Calculated properties

Pd$_{2}$Te$_{3}$ (R$\bar{3}$c, rhombohedral) was studied in r²SCAN, where its bulk modulus equals 81 GPa.
Within r2SCAN+U, Fe$_{2}$O$_{7}$Zn$_{4}$ (P2/m, monoclinic) is found to have a bulk modulus of 58 GPa.
Within GGA-PBEsol, CsSc$_{4}$Se$_{6}$ (P2/m, monoclinic) is found to have a bulk modulus of 36 GPa.
As$_{2}$MoS (P$\bar{1}$, triclinic) was studied in r²SCAN, where its bulk modulus equals 64 GPa.
Within r2SCAN+rVV10, In$_{4}$SiTe$_{4}$ (Pa$\bar{3}$, cubic) is found to have a bulk modulus of 29 GPa.
Within r2SCAN+rVV10, GdO$_{2}$ (C2/m, monoclinic) is found to have a bulk modulus of 155 GPa.
N$_{4}$SrZr$_{3}$ (C2/m, monoclinic) was studied in r²SCAN, where its bulk modulus equals 192 GPa.
Within r2SCAN+rVV10, Cs$_{2}$Sb$_{2}$Se$_{3}$Te (P$\bar{1}$, triclinic) is found to have a bulk modulus of 17 GPa.